Computed values

compound, space group, functional, result
hR24-tungsten triboride, -, r2SCAN, Re(ε) at 633 nm 13; ε_2 at 633 nm 12
Zr2VPd, P4/mmm, r2SCAN, 4d-projected local density of states at the Fermi level per eV per zirconium atom 0.85; 3d-projected local density of states at the Fermi level per eV per vanadium atom 0.74; 4d-projected local density of states at the Fermi level per eV per palladium atom 0.22
C6H8Be2F6N4, C2/c, r2SCAN+rVV10, formation energy -1.10 eV per atom
Ba2Sr3Au4, P2_1/c, r2SCAN, formation energy -0.75 eV per atom
Mn5Al, Cmmm, r2SCAN, Re(ε) at 633 nm -0.43; ε_2 at 633 nm 20
Y3Zn9Al2, Immm, r2SCAN, shear modulus 53.0 GPa; elastic modulus (E) 132 GPa; Poisson's coefficient ν 0.24; D_calc 6.09 g cm⁻³; bulk modulus under hydrostatic loading 83.9 GPa; elastic anisotropy (universal index) 0.98
Ca2Mg4Zn3, C2/m, r2SCAN, elastic stiffness constant C46 4.7 GPa
Ti6P2N, C2/m, r2SCAN, principal EFG component V_zz at the P site 1.89 ×10²¹ V/m²; quadrupole asymmetry parameter for phosphorus 0.44; principal EFG component V_zz at the N site 1.21 ×10²¹ V/m²; quadrupole asymmetry parameter for nitrogen 0.66; N quadrupolar coupling magnitude 0.599 MHz; highest nuclear quadrupole resonance frequency of nitrogen 0.547 MHz